Computed values

r²SCAN gives lanthanum dititanate (La2Ti2O7) [Cmc2_1] a calculated lowest direct band-gap energy E_dir of 3.478 eV. When La2Ti2O7 (P21) is measured, the optical gap is 4.0 eV.
HSE06 gives cesium telluride (Cs2Te) [Fm-3m] a calculated lowest direct band-gap energy E_dir of 2.941 eV. When Cs2Te (Pnma) is measured, the band gap is 3.3 eV.
r²SCAN gives Ti2Ni2AlP [R3m] (in the unit cell of Ti2Pt2AlP) a calculated lowest direct band-gap energy E_dir of 0.552 eV.
LDA gives Tl3SbCl6 [Fm-3m] (at 3 GPa) a calculated lowest direct band-gap energy E_dir of 0.633 eV.
PBEsol+D3(BJ) predicts that Al3As2Sb [P3m1] (+0.5% biaxial strain parallel to (10-10)) has a calculated lowest direct band-gap energy E_dir of 0.574 eV.
LDA predicts that an isolated sheet of zirconium nitride chloride (ZrNCl) (uniaxial ΔL/L0 = +1.5% along the in-plane direction orthogonal to a shortest lattice vector) has a calculated lowest direct band-gap energy E_dir of 2.031 eV.
HSE06@PBE predicts that a sheet of WMoTe4 has a calculated lowest direct band-gap energy E_dir of 1.676 eV.
rSCAN gives β-Zn2V2O7 [C2/m] a calculated lowest direct band-gap energy E_dir of 2.499 eV.